Task: estimate the Boltzmann equation in the hybrid HSE06 result for LaZn2PN4 in I-42m.
Answer: relative coherence contribution to the lattice thermal conductivity at 300 K (HSE06) 2.00 %, max/min LTC anisotropy at 300 K (DFT-HSE06 + BTE) 1.49, lattice thermal conductivity along the least conductive direction at 300 K (BTE, HSE06) 6.71 W m⁻¹ K⁻¹, HSE06 average phonon linewidth-to-frequency ratio at 300 K 1.6 % and average lattice thermal conductivity at 300 K from the Boltzmann transport equation (HSE06) 8.90 W m⁻¹ K⁻¹